First-principles data

Zn5TeSe4 (I-4m2), Li on Zn's site, site 4e at 0 0 0.4, in the growth that favours it most / r²SCAN with HSE06 band edges / ΔEf(q = 0) with the Fermi energy at the VBM 0.98 eV / ΔEf(q = -1) with the Fermi energy at the VBM 1.07 eV
Ag5Pb2O6(0001) surface (P-31m, no. 162), terminated by half a plane of Pb, with 3 O beneath / r²SCAN / work function Φ 4.76 eV
YCuAl (P-62m, no. 189), dilute Te solute / r²SCAN (remark: it replaces Cu; with a chemical potential of -0.52 eV for the replaced atom) / solution energy relative to the elemental solute -1.67 eV
ScIn(AsO4)2 (I-4m2), (101) surface, ending in In over 2 O, from the bulk band edges / HSE / ionization potential 8.09 eV
BaNi2(PO4)2 (R-3), (01-12) surface, ending in O over Ni, from the bulk band edges / HSE / EA 1.99 eV
Ba2Sn (Pnma, no. 62), vacancy on the Sn sublattice / HSE (remark: further charges may be stable) / trap level Et − Ev (+/2+) 0.34 eV / trap depth Ec − Et (+/2+) 0.02 eV / trap level Et − Ev (0/+) 0.36 eV / donor ionization energy (0/+) 0.00 eV
rhombohedral MoS2, F replacing S, at (0, 0, 0.42), Wyckoff 3a / r²SCAN+rVV10 with HSE06 band edges / spectral width of the emission at room temperature (e⁻ capture, initial q = +1) 0.26 eV
MgS (R3m, no. 160), Li in an interstitial position, optimal growth conditions for forming the defect / r²SCAN with HSE06 band edges / defect formation enthalpy with the Fermi energy at midgap -0.52 eV
NbP (I41md, no. 109), dilute Hf solute / r²SCAN (remark: it replaces Nb) / solution energy E_sol at solute saturation 0.56 eV / change in volume on solute incorporation 4.0 Å³ per solute atom
MnGa2S4 (I-4), (100) surface, ending in half a plane of S over half a plane of S and MnGa2, from the bulk band edges / HSE / EA 4.14 eV
FeSbS (P21/c), Fe vacancy / r²SCAN with HSE06 band edges (remark: further charges may be stable) / zero-phonon energy for hole capture at a centre of charge 0 0.73 eV / lattice relaxation energy for hole capture by the 0 charge state 0.11 eV / average phonon energy for hole capture in charge state 0 25 meV / lower bound on the Huang–Rhys factor S for hole capture in charge state 0 4.3 / classical barrier ΔEb for non-radiative hole capture in the 0 charge state 0.87 eV / PL peak position for radiative hole capture by the 0 charge state 0.62 eV
M-YTaO4(11-1) surface (C2/c, no. 15), O-terminated, with Y beneath, from the bulk band edges / HSE / ionization potential 6.45 eV
wurtzite-stannite Cu2HgGeS4 (Pmn21), N on S's site, site 2a at 0 0.71 0.65 / DD-RSH-CAM / acceptor ionization energy (-/0) 1.09 eV / trap depth Ec − Et (-/0) 0.50 eV
La2RuIr3P4(112) surface (P-4m2, no. 115), Ir-terminated, with P beneath / r²SCAN / displacement of surface iridium atoms away from the middle of the slab -0.23 angstrom
BaZn3V2O8(OH)2 (R-3m), V on Zn's site / HSE (remark: By its imaginary polar vibration the perfect crystal would distort at 0 K, and these numbers are for the undistorted form) / acceptor ionization energy (-/0) 4.01 eV / trap depth Ec − Et (-/0) 0.64 eV
NiCoCr4S8 (F-43m), (100) surface, ending in Ni over Cr2S4, from the bulk band edges / HSE / ionization potential 6.15 eV